GdMgNiSn (F-43m, no. 216) | PBE | volume: 19.8 Å³ per atom
Li3RhSi (R-3m, no. 166) | r²SCAN+rVV10 | volume: 14.1 Å³ per atom